wurtzite GaN [P63mc], Fe on Ga's site next to a vacancy of N, charge 0, spin 2, about Cs symmetry, nucleus: Ga with 4 N at 1.95 Å, 3.22 Å from the atom with the most spin | PBEsol on HSE06 geometries | ⁶⁹Ga nuclear quadrupole coupling eQV_zz/h: -3.60 MHz | integrated spin magnetization in the atom's Voronoi volume: 0.011 electrons
ZnGaInO₄ [No. 10], antimony incorporated on the gallium sublattice (SbGa), Ga and Zn ordered in rows, charge +1, spin 1/2, about Cs symmetry, nucleus: Ga with 5 O at 1.85 to 2.24 Å, 3.43 Å from the atom with the most spin, mean of 2 alike | hybrid DFT (HSE06) (remark: this charge is never the stable one; the sign means little, as η is near 1) | ⁶⁹Ga nuclear quadrupole coupling eQV_zz/h: -14.9 MHz | quadrupolar asymmetry parameter η_Q: 0.93
beta-Ga₂O₃, arsenic incorporated on the oxygen sublattice (AsO), charge 0, spin 1/2, on the O site with 3 Ga at a mean 1.91 Å, about Cs symmetry, nucleus: Ga with 6 O at 1.94 to 2.09 Å, 4.46 Å from the atom with the most spin, mean of 2 alike | PBEsol on HSE06 geometries (remark: this charge is never the stable one) | ⁶⁹Ga nuclear quadrupole coupling eQV_zz/h: 10.9 MHz | integrated spin magnetization in the atom's Voronoi volume: 0.005 electrons